Computed values

crystal	symmetry	case	method	remark	result
alpha-gallium nitride	-	iridium-on-gallium substitution, charge -1, spin 3/2, about C3v symmetry, nucleus: Ga with 4 N at 1.93 to 1.95 Å, 6.38 Å from the atom with the most spin, mean of 6 alike	PBEsol on HSE06 geometries	the sign means little, as η is near 1	quadrupole coupling eQVzz/h of ⁶⁹Ga -3.76 MHz
beta-Ga2O3	C2/m	Be on Ga's site next to Ge on Ga's site, charge +1, spin 1/2, on the Ga site with 4 O at a mean 1.84 Å and the Ga site with 4 O at a mean 1.84 Å, about C1 symmetry, nucleus: Ga with 6 O at 1.91 to 2.12 Å, 2.12 Å from the atom with the most spin	DD-PBE0 on HSE06 geometries	-	quadrupole coupling eQVzz/h of ⁶⁹Ga 23.9 MHz; net spin on the atom (in its Voronoi cell) -0.006 electrons